First-principles data

r²SCAN predicts that the (10$\bar{1}$1) face of Co$_{2}$Al$_{5}$ (P6$_{3}$/mmc, #194) (Al-terminated, with 2 Co beneath) has an E$_{vac}$ − E$_{F}$ of 4.60 eV.
HSE06 gives the (11$\bar{1}$) face of Cu(OH)F (P2$_{1}$/c, #14) (F-terminated, with Cu beneath, from the bulk band edges) an electron affinity of 3.80 eV.
PBE0 predicts that La on Hf's site next to Si on Hf's site in monoclinic HfO2 (P21/c) has an acceptor ionization energy (0/-) of 1.62 eV.
r2SCAN+rVV10 gives Al$_{2}$Te$_{5}$ (C2/m, #12) a monolayer electron affinity χ of 3.58 eV, an overall nucleus-to-nucleus thickness of the 2D sheet of 4.10 Å, a bulk layer spacing d of 6.81 Å and a shortest interatomic distance between layers of 4.09 Å.
r2SCAN+rVV10 gives the (001) face of Ba$_{5}$Hf$_{4}$S$_{13}$ (I4/mmm, #139) (S-terminated, with Ba beneath) a surface energy γ of 0.45 J m-2.
HSE06 gives a random mixed crystal of Ba$_{3}$NbAsO$_{8}$ (R$\bar{3}$m, #166) a computed energy band gap of 6.29 eV.
r2SCAN on a learned potential's paths gives lutetium vacancy diffusion in Lu$_{6}$Ge$_{4}$O$_{17}$ (P2/c, #13) (ion charge: 3, path: the easiest that leads in all three directions) a 3D migration barrier of 1.88 eV.
r2SCAN with HSE06 band edges predicts that a phosphorus-on-nitrogen substitution in wurtzite BN has an unpaired electron count at charge +1 of 1 and an unpaired electron count at charge 0 of 0.00.
r2SCAN with HSE06 band edges gives an antimony-on-tellurium substitution in Sc(TeO$_{3}$)F (Pnna, #52) (in the growth that favours it most) a defect formation energy with E$_{F}$ halfway between the VBM and CBM of 0.79 eV.
r²SCAN gives a neutral calcium vacancy in Ca$_{2}$NiN$_{2}$ (I4/mmm, #139) (Ca-rich) an energy of formation of 5.97 eV.
HSE06 predicts that the (10$\bar{1}$1) face of Eu$_{3}$As$_{2}$S$_{8}$ (R$\bar{3}$c, #167) (Eu-terminated, with S beneath, from the bulk band edges) has an electron affinity of 3.41 eV.
r2SCAN+rVV10 predicts that the (001) face of BiCuSe$_{2}$ (Pnma, #62) (Se-terminated, with Cu beneath) has an outward displacement of the outermost Se atoms relative to the slab centre of 0.15 Å.